- a-SiOC (9 at.% C, H-free, Si42C10O64 supercell), reaction Si-O + H2O → Si-OH + H-O of one molecule with one Si-O bond, one scissile bond of 1.67 Å selected for a low-lying transition state, with 4 O around the target Si and 2 Si around the leaving O, whose other bond is at 133° to it: PBE0-D3(BJ) on r²SCAN+rVV10 geometries (remark: barely checked against measurements; the glass is a bond-switching model; other bonds change too; probably about 0.2 eV too low, to judge by coupled cluster on molecules; includes the molecule's move from another atom, where it may react more easily) activation energy E_a from the lowest-energy pre-reaction state at the bond 0.63 eV
- hydrogen-passivated (2×1) reconstruction of the silicon (001) surface, outside the reaction site, reaction SiH2Cl2(g) → SiHCl2* + H* (dissociative adsorption) at the two atoms of one dimer (bare Si and bare Si), 2.36 nm² simulation cell: HSE06-D3(BJ)//r²SCAN+rVV10 with a ωB97M-V cluster correction (remark: r2SCAN+rVV10 missed its lab check on barriers) energy barrier measured from the adsorbed state 0.17 eV, relative energy of the transition state (zero = separated reactants) -0.23 eV, reverse activation energy 2.31 eV, maximum uphill energy along the reaction pathway, from any state to any later one 0.17 eV
- methylated amorphous SiO2 as a model for SiOCH, with 2.8 Si–CH3 nm⁻² and 1.4 OH nm⁻², reaction Hthd → thd* + H* (by O-H scission, opening one of the surface's Si-O bonds; Hthd = 2,2,6,6-tetramethyl-3,5-heptanedione (enol)), 1.45 nm² periodic slab model: optB88-vdW//r²SCAN+rVV10 (remark: r2SCAN+rVV10 missed its lab check on barriers; one patch of a glass that a learned potential made; the slab may have a lower form) reaction barrier from the adsorbed state 1.75 eV, ΔE_TS (vs. separated reactants) 0.39 eV
- β-Si3N4(0001) terminated with 6.0 NH2 and 6.0 NH groups per nm², reaction N-H* + AlMe3 → N-AlMe2* + CH4 (first ligand exchange), 1.50 nm² simulation cell: rev-vdW-DF2//r²SCAN+rVV10 (remark: r2SCAN+rVV10 missed its lab check on barriers) energy barrier measured from the adsorbed state 1.10 eV, relative energy of the transition state (zero = separated reactants) -0.20 eV, backward barrier from the adsorbed products 1.20 eV
- clean amorphous InGaZnO4 surface, reaction H2 → H* + H* (dissociative adsorption), computational cell spanning 1.16 nm^2: HSE06-D3(BJ)//r²SCAN+rVV10 (remark: r2SCAN+rVV10 missed its lab check on barriers; one patch of a glass that a learned potential made) reaction barrier with respect to the adsorbed initial state 0.21 eV, transition state energy E_TS referenced to the non-interacting reactants -0.01 eV
- clean Si0.5Ge0.5(001)-2×1, strained to the lattice of Si (−2.0%), reaction SiH4(g) → SiH3* + H* (dissociative adsorption; SiH3 goes to the Si atom and H to the Ge atom) at the two atoms of one dimer (bare Si and bare Ge), 2.36 nm² cell: RPBE//r²SCAN+rVV10 (remark: r2SCAN+rVV10 missed its lab check on barriers; one random arrangement of the alloy) energy barrier measured from the adsorbed state 0.43 eV, relative energy of the transition state (zero = separated reactants) 0.66 eV, reverse activation energy 1.88 eV, maximum uphill energy along the reaction pathway, from any state to any later one 0.66 eV
- clean GaN(10-10), reaction HfCl4 → HfCl3* + Cl* (dissociative adsorption), 0.99 nm² simulation cell: ωB97M-V//r²SCAN+rVV10 (remark: r2SCAN+rVV10 missed its lab check on barriers) energy barrier measured from the adsorbed state 0.32 eV, relative energy of the transition state (zero = separated reactants) -3.84 eV, reverse activation energy 0.03 eV
- 4H-SiC(000-1) with single-bilayer steps and hydrogen passivation everywhere but the reaction site, reaction N2(g) → N2* (addition to dangling bonds; one N atom bonds to each site) at an atom of a step's edge and a top atom bonded to it (bare Si and bare C), 2.62 nm² simulation cell: HSE06-D3(BJ)//r²SCAN+rVV10 (remark: r2SCAN+rVV10 missed its lab check on barriers) energy barrier measured from the adsorbed state 1.25 eV, relative energy of the transition state (zero = separated reactants) 1.04 eV, reverse activation energy 0.21 eV, maximum uphill energy along the reaction pathway, from any state to any later one 1.25 eV
- amorphous Al2O3 with 7.2 OH per nm², reaction [C4H9O3P]H* + Mo(NtBu)2(NMe2)2 → [C4H9O3P]Mo(NtBu)2(NMe2)* + HNMe2 (Mo(NtBu)2(NMe2)2 = bis(tert-butylimido)bis(dimethylamido)molybdenum) at a full inhibitor layer of butylphosphonic acid (bound by BuPO3H2 + OH* → PC4H10O3* + H2O; 5.4 per nm²), 1.11 nm² cell: optB88-vdW//r²SCAN+rVV10 (remark: not checked against measurements; crowded by its periodic images; one patch of a glass that a learned potential made; the reference layer relaxed to a lower form; the slab has a lower form) reaction barrier from the adsorbed state 1.14 eV
- bare Mo(110), reaction Mo(C6H6)2 → C12H11Mo* + H* (by C-H scission) at a full inhibitor layer of butanethiol (bound by BuSH → C4H9S* + ½ H2; 5.9 per nm²), 1.54 nm² cell: optB88-vdW//r²SCAN+rVV10 (remark: not checked against measurements; from a constrained structure, not a true saddle; the inhibitors move aside, over an unknown barrier) reaction barrier from the adsorbed state 7.03 eV
- O-terminated TiN(111) with 1 ML O on the sites of the next N layer and H on 1/3 of the O atoms, reaction O-H* + RuCpEt(CO)2 → O-Ru(C5H5)(CO)2* + C2H6 (RuCpEt(CO)2 = dicarbonyl(cyclopentadienyl)(ethyl)ruthenium), 0.93 nm² periodic slab model: r²SCAN+rVV10 (remark: this method missed its lab check on barriers) reaction barrier from the adsorbed state 2.65 eV, ΔE_TS (vs. separated reactants) 1.68 eV
- ZrO2 in the amorphous state, reaction Zr-O + NH3 → Zr-NH2 + H-O of one molecule with one Zr-O bond, one typical bond, r = 2.02 Å, θ(Zr–O–Zr) = 107°/145° to it, nearest neighbors of attacked Zr: 7 O, of leaving O: 3 Zr: rev-vdW-DF2 on r²SCAN+rVV10 geometries (remark: barely checked against measurements; a learned potential made the glass; other bonds change too; probably about 0.2 eV too low, to judge by coupled cluster on molecules; the search is unsure in glasses with a metal; includes the molecule's move from another atom, where it may react more easily; the attacked bond doesn't fully break) activation energy E_a from the lowest-energy pre-reaction state at the bond 0.99 eV
- otherwise adsorbate-free GaAs(110) surface, reaction AsH3(g) + CH3* → AsH2* + CH4(g) (exchange with a surface group; the molecule's H atom bonds to the surface group's C atom, and the rest of the molecule stays on the surface) at a surface Ga atom, adjacent As-H group, surface supercell of 1.35 nm²: HSE06-D3(BJ)//r²SCAN+rVV10 (remark: not checked against measurements; the barrier may be largely the molecule's release from another site) energy barrier measured from the adsorbed state 1.84 eV, relative energy of the transition state (zero = separated reactants) 0.92 eV, backward barrier from the adsorbed products 1.87 eV
- clean (111) facet of Cu, reaction SiMe3(OMe) → C4H11OSi* + H* (by C-H scission; SiMe3(OMe) = methoxytrimethylsilane), 0.88 nm² periodic slab model: rev-vdW-DF2//r²SCAN+rVV10 (remark: r2SCAN+rVV10 missed its lab check on barriers) reaction barrier from the adsorbed state 1.31 eV, ΔE_TS (vs. separated reactants) 0.85 eV
- β-ZrF4 (100) facet, ligand transfer F* + AlCl(CH3)2 → Cl* + AlF(CH3)2, which hands Cl to a top Zr atom (originally bonded to 6 F), in-plane supercell area: 1.54 nm2: rev-vdW-DF2//r²SCAN+rVV10 (remark: r2SCAN+rVV10 missed its lab check on barriers; a higher saddle may lie on the way; a lower path may exist) energy barrier from the adsorbed state 0.25 eV, apparent activation barrier relative to the separated reactants -1.15 eV, backward barrier from the adsorbed product state 0.21 eV, max_(i<j) (E_j − E_i) along the reaction path, including desorption 1.44 eV
- a-HfO2 with a surface OH coverage of 6.7 per nm², reaction OH* + imidazole → N2C3H3* + H2O, 1.19 nm² periodic slab model: optB88-vdW//r²SCAN+rVV10 (remark: r2SCAN+rVV10 missed its lab check on barriers; one patch of a glass that a learned potential made) reaction barrier from the adsorbed state 0.77 eV, ΔE_TS (vs. separated reactants) -0.76 eV
- clean Ge(001)-2×1, reaction Si3H8(g) → SiH(SiH3)2* + H* (dissociative adsorption) at the two atoms of one dimer (bare Ge and bare Ge), 2.56 nm² cell: RPBE//r²SCAN+rVV10 (remark: r2SCAN+rVV10 missed its lab check on barriers) energy barrier measured from the adsorbed state 0.27 eV, relative energy of the transition state (zero = separated reactants) 0.75 eV, reverse activation energy 1.44 eV, maximum uphill energy along the reaction pathway, from any state to any later one 0.75 eV
- amorphous ZrSiO4, reaction Zr-O + H2O → Zr-OH + H-O of one molecule with one Zr-O bond, at one 1.99 Å bond picked as typical, with the attacked Zr bonded to 8 O, and the leaving O to 1 Si and 1 Zr at an angle of 160° to the bond: r²SCAN on r²SCAN+rVV10 geometries (remark: barely checked against measurements; a learned potential made the glass; other bonds change too; probably about 0.2 eV too low, to judge by coupled cluster on molecules; the search is unsure in glasses with a metal; includes the molecule's move from another atom, where it may react more easily; the attacked bond doesn't fully break; a higher saddle may lie on the way) activation energy E_a from the lowest-energy pre-reaction state at the bond 2.51 eV
- hydrogenated amorphous silicon, with 10% H (modelled as H12Si108), reaction Si-Si + H2O → Si-OH + H-Si of one molecule with one Si-Si bond, at one 2.43 Å bond picked for a low transition state and for a low product, with the attacked Si bonded to 4 Si, and the leaving Si to 4 Si at angles of 62°, 91° and 119° to the bond: r²SCAN+rVV10 (remark: barely checked against measurements; a learned potential made the glass; probably about 0.2 eV too low, to judge by coupled cluster on molecules; the highest of 2 saddles) activation energy E_a from the lowest-energy pre-reaction state at the bond 0.54 eV